| Crystal | Space group | Case | Functional | Remark | Result |
|---|---|---|---|---|---|
| AlNiPtCo2Si | I212121 | -1.5% biaxial strain in the (100) plane | r²SCAN | - | density of states within about 0.4 eV of the Fermi level 0.817 states/eV per atom; energy relative to the unstrained cell 5.289 meV/atom; mean in-plane stress, positive in tension -4.268 GPa |
| Zr2WMo3N6 | P312 | - | HSE | - | density of states within about 0.4 eV of the Fermi level 0.242 states/eV per atom |
| Sn3SiGe4 | P-43m | - | SOGGA11 | - | density of states within about 0.4 eV of the Fermi level 0.102 states/eV per atom; highest zone-centre vibration of the computed cell 351.8 cm⁻¹; energy of mixing from SiGe and SnGe in the F-43m structure 27.25 meV/atom |
| Sc4HfTiIn6 | I4/mmm | +2.25% biaxial strain in the (001) plane | GGA-PBEsol | doubtful: two programs disagree under PBEsol | density of states within about 0.4 eV of the Fermi level 0.803 states/eV per atom |
| La2AlGa intermetallic | C2 | - | HSE03 | - | density of states within about 0.4 eV of the Fermi level 0.889 states/eV per atom |
| LaPt3Al2 intermetallic | P6/mmm | - | GGA-PBEsol | - | density of states within about 0.4 eV of the Fermi level 0.430 states/eV per atom |
| In2Ga4AsN3Sb2 | P1 | - | TASK | - | density of states within about 0.4 eV of the Fermi level 0.055 states/eV per atom |
| IrCoRu2Mo2Si6 | Fmm2 | - | HISS | - | density of states within about 0.4 eV of the Fermi level 0.292 states/eV per atom |
| Zr3HfSe6Te2 | P3m1 | +1.5% biaxial strain in the (0001) plane, other dimensions held | rVV10 | - | density of states within about 0.4 eV of the Fermi level 0.252 states/eV per atom; energy relative to the unstrained cell 4.455 meV/atom; mean in-plane stress, positive in tension 1.661 GPa |
| Nb2Mo2VCr3C4 | I4mm | - | AM05 | - | density of states within about 0.4 eV of the Fermi level 0.643 states/eV per atom |
| B2 PdCu | Pm-3m | - | WC | - | density of states within about 0.4 eV of the Fermi level 1.123 states/eV per atom |
| YZrSb (yttrium zirconium antimonide) | P4/nmm | - | r²SCAN | - | density of states within about 0.4 eV of the Fermi level 0.767 states/eV per atom; highest zone-centre vibration of the computed cell 236.0 cm⁻¹ |
| CoPd3Si8 | Cmmm | on the lattice of CoNi3Si8 | GGA-PBEsol | - | density of states within about 0.4 eV of the Fermi level 0.141 states/eV per atom |
| Si3C | P3m1 | at 3 GPa | DFT-LDA | - | density of states within about 0.4 eV of the Fermi level 0.195 states/eV per atom |
| In5B2Sb3As4 | R3m | - | OFR2 | - | density of states within about 0.4 eV of the Fermi level 0.098 states/eV per atom |
| Ni3Au3Ag2 intermetallic | Fmm2 | - | DFT-LDA | doubtful | density of states within about 0.4 eV of the Fermi level 1.281 states/eV per atom; spin polarisation near the Fermi level -16.86 %; largest spin moment on one atom 0.185 μB |